Simulation summary

| compound | symmetry | case | method | remark | result |
|---|---|---|---|---|---|
| In₅AlP₃Sb₃ | Cm, monoclinic | neutral P-on-In antisite (site 3 of 5), 36-atom cell, from the pure elements | r2SCAN | - | E_form 2.24 eV |
| BaAuIn₃ | I4mm, tetragonal | (100) facet, 4.7 Å film | v2-sregTM | - | work function φ 3.61 eV |
| LaScSe₂ | R3̄m, rhombohedral | (112̄0) facet, 7.9 Å film | PBEsol | - | electronic DOS in a window of about ±0.2 eV centered on the Fermi energy 0.704 states/eV per atom |
| Ge₁₁Si | R3, rhombohedral | neutral vacant Ge site (site 6 of 7), 48-atom cell | HSE06 | - | computed ε(lowest unoccupied) − ε(highest occupied) 0.000 eV |
| K2NiF4-type calcium orthosilicate | I4/mmm, tetragonal | Sb substituting for Si, 1 in 5 | PBEsol | - | net spin magnetisation per cell 0.969 Bohr magnetons; highest spin moment of any atom 0.204 Bohr magnetons |
| Hf3Cr2C2N3 | R3m | P substituting for N (site 1 of 3), 1 in 12 | HSE06 | doubtful | net spin magnetisation per cell 19.77 Bohr magnetons |
| Pb₄Sn₂Te₅Se | C2/m, monoclinic | - | r2SCAN | - | E_form -0.44 eV atom⁻¹ |
| In₂ZrCl₆ | C2/m, monoclinic | (001) facet, 17.2 Å film | PBEsol | - | IP 6.67 eV |
| Sc₂Se | P3̄m1, trigonal | neutral interstitial O atom, 27-atom cell | r2SCAN | - | maximum change in position of a host atom 0.180 Å |
| NiCu3Al2 | P3m1 | Si substituting for Al (site 3 of 4), 25% Si | HSE06 | doubtful: the cells may be in different spin or electronic states, so their differences needn't come from the stated change | electronic DOS in a window of about ±0.4 eV centered on the Fermi energy 0.271 states/eV per atom; net spin magnetisation per cell 0.992 Bohr magnetons |
| Hf₆AgSb₂ | - | slab cut parallel to the (101̄0) plane, about 13 Å thick (on the ordered crystal's own axes), with Zr for the outermost Hf | HSE06 | - | work function φ 3.94 eV |
| Pt₄CuSn | C2/m, monoclinic | (100) facet, 6.6 Å film | HSE03+SOC | - | computed band gap 0.00 eV |
| InAlS₂ | Ima2, orthorhombic | (010) facet, 18.0 Å film | LDA | - | E_vac − E_CBM 3.80 eV |
| niobium(IV) telluride | P6₃/mmc, hexagonal | 2D sheet, 1 layer | MACE-MPA-0 (machine-learned potential) | doubtful: it includes the strain energy of another functional's geometry | E_form -0.45 eV atom⁻¹ |
| iron tetraphosphide | - | slab cut parallel to the (110) plane, about 9 Å thick, with Sb for the outermost P | HSE12 | - | computed minimum vertical band gap 1.676 eV |
| CuInSn | F4̄3m, cubic | (110) facet, 4.5 Å film | HSE06 | doubtful | work function φ 4.25 eV |